Computed values

Crystal & Symmetry & Theory & ΔH_f [eV/atom] \\
\hline
In2GaP3 & Cm, #8 & PET-OMat-S (machine-learned potential) & -0.3 \\